Co(CH3CH(CH3)NCHCHNC(CH3)CH3)(ads) on CoAl(110) (Al/Co-terminated) was studied in rev-vdW-DF2, where its net Bader charge on the adsorbate equals -0.90 e, its work function change on adsorption (one adsorbate per 1.6 nm²) equals -1.16 eV and its highest harmonic wavenumber of the adsorbate equals 3057 cm-1.
cubic ordered Mg0.5Zn0.5Ag (space group Fm-3m, cubic) (r2SCAN structure) was studied in r²SCAN+SOC + Boltzmann transport with a constant mean free path (remark: the same calculation in r2SCAN missed its lab check), where its apparent carrier density from the size of the mean Hall coefficient at 295 K equals 11.5 ×10²² cm⁻³ and its Hall mobility at 295 K per nm of mean free path equals 0.615 cm²/(V s).
Within ωB97M-V//ωB97X-D3(BJ), gaseous SiH3(hfac) (name: (hexafluoroacetylacetonato)silane) (remark: not checked against measurements) is found to have a vertical ionization energy of 10.45 eV, an adiabatic ionization energy (the cation is in loosely held pieces) of 9.22 eV, a vertical electron affinity of 1.14 eV, an adiabatic electron affinity of 2.04 eV and an anion vertical detachment energy of 2.81 eV.
Within HSE06 ΔSCF on r²SCAN+rVV10 geometries, a C atom (in C3H9NSi; bonded to 3 H and Si) of the adsorbed product of the step O-SiMe2(NMe2)* + H → O-SiMe(NMe2)* + CH4 (earlier: SiMe2(NMe2)2 binds at O-H and loses NMe2 as HNMe2) on SiO2(101) (α-cristobalite, single SiOH: 4.9 nm⁻²) (coverage 0.61 per nm²) (remark: not checked against measurements; the product may have lower forms) is found to have a core-level C 1s binding-energy shift (relative to C bonded to 3 H and Si in gaseous SiMe2(NMe2)2) of 0.35 eV.
Ni diffusion by exchange with a vacancy in hexagonal titanium diboride (space group P6/mmm, hexagonal) (on Ti's site, paired with a vacancy of Ti) was studied in optB86b-vdW on r²SCAN geometries (remark: not checked against measurements; an upper bound; activation energies built on it missed their lab check), where its migration barrier (within the (001) plane) equals 4.73 eV, its upper bound on the migration barrier (in all three dimensions) equals 8.54 eV and its top of the highest hop in which the guest moves (above the lowest guest-vacancy pair) equals 1.46 eV.
the aqueous oxidation of the Ge-Si bond of GeH-Si at a corner of a ten-atom cage cut from silicon and capped with H, as on a (111) face, with Si elsewhere (a cluster model of SiGe) by H2O2 (3 further explicit waters, etchant at 1 mol/L, multistep oxidation) was studied in LC-ωPBE-D3(BJ)/SMD//B3LYP-D4 (remark: this method missed its lab check; ωB97M-V's barriers for Ge and SiGe are far above those from measured etch rates), where its Gibbs energy barrier at 25 °C (largest rise from the reactants or any minimum reached first) equals 146.4 kJ/mol and its log10 of the Eyring rate per bond in s⁻¹ (25 °C, 1 mol/L of etchant) equals -12.9.
Within transition-state theory on HSE06-D3(BJ)//r²SCAN+rVV10, the reaction O-H* + Hf(MeCp)2Me(OMe) → O-Hf(MeCp)2Me* + MeOH (Hf(MeCp)2Me(OMe) = methoxo(methyl)bis(methylcyclopentadienyl)hafnium) at a full inhibitor layer of trimethoxy(propyl)silane (bound by Si(nPr)(OMe)3 + H* → SiC5H13O2* + CH4O; 2.5 per nm²), less one molecule per cell, on amorphous HfO2 with 6.7 OH per nm² (1.19 nm² cell, gas at 10 Pa) (remark: not checked against measurements; from a constrained structure, not a true saddle; one patch of a glass that a learned potential made; the products lie above the transition state; with estimated vibrations) is found to have a Arrhenius activation energy of the reaction from the adsorbed state (250 °C) of 1.77 eV, a log10 of the rate constant of the reaction from the adsorbed state in s⁻¹ (250 °C) of -6.2 and a log10 of the reaction probability per collision (250 °C) of -14.4.
the gas-phase dissociative ionization e⁻ + YCl2(SMe) → YCl2 + SMe⁺ + 2 e⁻ was studied in ωB97M-V//ωB97X-D3(BJ) (remark: not checked against measurements), where its thermochemical threshold energy at 0 K equals 12.96 eV.
The reaction Al* + 3 F* + 2 Al(CH3)3(g) → 3 AlF(CH3)2(g) at the added Al atom (originally bonded to 5 F) on α-AlF3(01-12) with one extra AlF3 formula unit (1.92 nm² cell) was studied in rev-vdW-DF2//r²SCAN+rVV10 (remark: r2SCAN+rVV10 missed its lab check on which materials etch), where its overall reaction energy per atom removed equals 2.28 eV.
Within r²SCAN + one-dimensional multiphonon theory with HSE06 coupling, Mo in an interstitial position in wurtzite gallium mononitride (space group P63mc, hexagonal) (net spin 3 μB at charge +3 and 2 μB at charge +2) (remark: the repulsion is overstated; such values missed their lab check badly, and real capture can be far faster) is found to have a direct multiphonon capture cross-section at 300 K (hole capture at charge +2) of 3.2e-20 cm².
Within hybrid DFT (HSE06), a native Si interstitial in β-trisilicon tetranitride (net spin 1 μB at charge +1 and 0 μB at charge 0) (remark: the spin is unsure) is found to have a transition level above valence band (+1/0) of 3.59 eV and a transition level below conduction band (+1/0) of 2.18 eV.
The 13 O atoms (those within 4 Å of the defect) at an O vacancy (charge +2; the missing O was bonded to 2 In and 1 Zn; nearest metals Zn at 2.1 Å, In at 2.4 Å, In at 2.4 Å, Zn at 3.0 Å and In at 3.3 Å) in amorphous In-Ga-Zn oxide (In:Ga:Zn = 5:1:6) was studied in DFT (r2SCAN) (remark: not checked against measurements; a learned potential made the glass; includes a lasting rearrangement of the glass; without the cell's charged background, about 0.2 eV higher per unit of positive charge), where its mean initial-state O 1s binding-energy shift (relative to the same atoms without the defect) equals 0.14 eV.
Within CCSD(T)//ωB97X-D3(BJ), the gas-phase dissociative ionization e⁻ + SiH3(nPr) → SiH3⁺ + nPr + 2 e⁻ (remark: not checked against measurements) is found to have a thermochemical threshold energy at 0 K of 11.69 eV.
Within B2GP-PLYP-D3(BJ)//ωB97X-D3(BJ), vapor-phase Re(OH)4 splitting into neutral Re(OH)3 and OH fragments (remark: not checked against measurements) is found to have a bond dissociation energy at 0 K of 3.41 eV.
Within r²SCAN ΔSCF on r²SCAN+rVV10 geometries, a surface Mo atom (bonded to H and 10 Mo, and to Si of the adsorbate; level with the adsorbate-free surface's top heavy atom) beside the adsorbed product of the step SiHMe3 → SiMe3* + H* on bare Mo(110) (coverage 0.89 per nm²) (remark: its lab check passed, but had no case like this; the product may have lower forms) is found to have a core-level Mo 3d5/2 binding energy (from the Fermi level, calibrated to one measured line) of 227.71 eV, a core-level Mo 3d5/2 binding-energy shift (relative to the substrate's own line) of -0.19 eV, an initial-state part of the Mo 3d5/2 shift (relative to the substrate's own line) of -0.10 eV and a final-state (screening) part of the Mo 3d5/2 shift (relative to the substrate's own line) of -0.09 eV.
Within ωB97M-V//ωB97X-D3(BJ), gaseous PtI4⁻ (anion of: platinum tetraiodide) is found to have a ground-state spin multiplicity of 2.
Within HISS, one Cl atom replacing one O atom in amorphous In-Ga-Zn oxide (In:Ga:Zn atomic ratio 5:1:3) (at an O site originally bonded to Ga at 1.79 Å, Zn at 1.88 Å, In at 2.10 Å) (remark: a learned potential made the glass; not checked against measurements; one site in one model) is found to have a reaction energy of filling the O vacancy (negative if favourable) (from ½Cl2, charge 0 when empty and +1 when filled, Fermi level at the conduction band minimum) of -1.22 eV and a reaction energy of filling the O vacancy (negative if favourable) (from ½Cl2, charge +2 when empty and +1 when filled, Fermi level at the conduction band minimum) of -1.22 eV.
Within ωB97M-V//ωB97X-D3(BJ), the gas-phase ion-pair formation e⁻ + BCl2(SMe) → BCl(SMe)⁺ + Cl⁻ + e⁻ (remark: not checked against measurements) is found to have a thermochemical threshold energy at 0 K of 8.30 eV.
the gas-phase dissociative ionization e⁻ + MoOCl → MoO + Cl⁺ + 2 e⁻ was studied in PBE0-D3(BJ)//ωB97X-D3(BJ) (remark: not checked against measurements), where its thermochemical threshold energy at 0 K equals 17.63 eV.
Within transition-state theory on rev-vdW-DF2//r²SCAN+rVV10, the reaction [C2H3O2]* + Hf(NMe2)4 → NMe2* + [C2H3O2]Hf(NMe2)3 (Hf(NMe2)4 = tetrakis(dimethylamido)hafnium) at a full inhibitor layer of acetic acid (bound by AcOH + OH* → C2H3O2* + H2O; 3.4 per nm²), less one molecule per cell, on amorphous WO3 with 4.1 OH per nm² (a model of tungsten's native oxide) (1.46 nm² cell, gas at 10 Pa) (remark: not checked against measurements; from a constrained structure, not a true saddle; may be too low, as electrons probably enter the slab's coarsely sampled conduction band; one patch of a glass that a learned potential made; with estimated vibrations) is found to have a log10 of the rate constant of the reaction from the adsorbed state in s⁻¹ (250 °C) of -3.6.
Within DFT (r2SCAN), a substitutional Cr impurity in hexagonal close-packed titanium is found to have a local moment on the solute of 3.2 μB and a change in the total moment from the defect of 3.0 μB.
the reaction TiH(N(CH3)2)2Cl* + H* → Ti(N(CH3)2)2Cl* + H2* on Al-terminated γ-TiAl(110) was studied in harmonic transition-state theory on rev-vdW-DF2 (remark: this method missed its lab check on barriers; the saddle is only one stage's, and another may be higher; DFT didn't follow the whole path), where its log10 of the forward rate constant in s⁻¹ (200 °C, per site at unit coverages) equals -2.4, its log10 of the forward rate constant in s⁻¹ (300 °C, per site at unit coverages) equals 0.2, its log10 of the forward rate constant in s⁻¹ (400 °C, per site at unit coverages) equals 2.0 and its log10 of the backward rate constant in s⁻¹ (300 °C, per site at unit coverages) equals 5.3.
Within r²SCAN+rVV10, one N2 molecule on free-standing monolayer h-BN with a ten-atom hole (two fused rings) whose 8 rim atoms each carry one H (the relaxed defect's two sides differ, and one is called the upper, in its physisorption well on the way out below) is found to have a height of its centre of mass above the sheet's mid-plane of -2.21 Å, a lateral distance of its centre of mass from the defect's centre of 0.35 Å, an acute angle between the molecule's axis and the sheet's normal of 41 degrees, a Bader charge of the molecule of -0.01 e, a shortest distance from the molecule's N to the sheet's H of 2.69 Å and a N-N bond length in the molecule of 1.098 Å.
Within HSE06 on r²SCAN geometries, a Ga atom (bonded to 4 O; to 5 O without the defect; 3.48 Å from the defect) at an O vacancy (charge +2; the missing O was bonded to 3 Ga; nearest metals Ga at 2.4 Å, Ga at 2.5 Å, Ga at 2.6 Å, Ga at 2.8 Å and Zn at 3.0 Å) in non-crystalline Ga-Zn oxide of metal composition Ga:Zn = 2:1 (remark: such values missed their lab check; a learned potential made the glass; includes a lasting rearrangement of the glass) is found to have a quadrupole coupling C_Q of ⁷¹Ga of 20.0 MHz.